r2SCAN predicts that a GeMoO₄(311̄) slab [#12] has a surface energy σ of 1.1 J/m^2. r2SCAN gives the (100) surface of Ge3Si13 [P1] (remark: may be polar) a surface energy σ of 1.6 J/m^2. r2SCAN gives a spinel Co₂MgO₄(100) slab (treated as non-magnetic) (remark: may be polar) a surface energy σ of 2.2 J/m^2. r2SCAN gives the (100) surface of NaLaScSbO6 [P21] a surface energy σ of 1.4 J/m^2. r2SCAN+rVV10 gives a CuY₄Te₈(111̄) slab [#7] a surface energy σ of 0.6 J/m^2. r2SCAN predicts that an InLaBaO₄(010) slab [#29] has a surface energy σ of 0.8 J/m^2. r2SCAN predicts that the (101) surface of Ni2ScO4 [I41/a] has a surface energy σ of 1.4 J/m^2. r2SCAN predicts that the (101) surface of Ca2Pd2In [C2/c] has a surface energy σ of 0.8 J/m^2. r2SCAN gives a ZnCo₇N₂(111) slab [#225] a surface energy σ of 2.0 J/m^2. r2SCAN gives an Ag₁₅Sr₂Na₂(011̄5) slab [#166] a surface energy σ of 0.8 J/m^2. r2SCAN gives the (102) surface of MgGa2SnN4 [I-42m] a surface energy σ of 1.9 J/m^2. r2SCAN gives the (21-30) surface of Lu6RhBi2 [P-62m] a surface energy σ of 1.0 J/m^2. r2SCAN predicts that an IrHf₂Ge(012) slab [#11] has a surface energy σ of 1.5 J/m^2. r2SCAN gives a HgMg₃S₄(110) slab [#31] a surface energy σ of 0.5 J/m^2. r2SCAN predicts that an Y₂Ge₅(113) slab [#59] has a surface energy σ of 0.9 J/m^2. r2SCAN gives the (011) surface of La2SiO5 [P21/c] a surface energy σ of 0.9 J/m^2. r2SCAN gives an AlAg₂BS₄(101) slab [#82] a surface energy σ of 0.4 J/m^2. PBEsol predicts that a Zr₅Sb₃S(112̄2) slab [#193] has a surface energy σ of 1.2 J/m^2. r2SCAN gives the (310) surface of σ-Ta2Al [P42/mnm] a surface energy σ of 2.6 J/m^2. r2SCAN gives a Co₃Fe₅(110) slab [#229] a surface energy σ of 2.7 J/m^2. r2SCAN+rVV10 predicts that a Pb₂Pd₃Sb(213̄0) slab [#194] has a surface energy σ of 1.1 J/m^2. r2SCAN gives a LaBaSi₂(041) slab [#63] a surface energy σ of 0.6 J/m^2. r2SCAN+rVV10 predicts that a Si₂Te₃(101̄2) slab [#162] has a surface energy σ of 0.3 J/m^2. r2SCAN gives a cubic perovskite TiCaO₃(211) slab (remark: perhaps lowered by a distortion) a surface energy σ of 1.1 J/m^2.